DFT results

PBE run on WMoTe4, sheet, +1% uniaxial strain along a shortest lattice vector finished: DOS at EF = 0.169 states/eV per atom
PET-MAD-S 1.6 (machine-learned potential) run on ordered Sc0.5In0.5N (space group P3m1) finished: bulk modulus = 133 GPa
PET-MAD-S 1.6 (machine-learned potential) run on TaVS5 (space group I4mm), at 4 GPa finished: average volume per atom = 29.1 Å³ per atom
PBE run on ordered HgS0.5Se0.5 (space group P3m1), (0001)-plane biaxial strain: -3% (remark: without LO-TO splitting) finished: highest phonon wavenumber at q = 0 (without LO–TO splitting) = 238 cm-1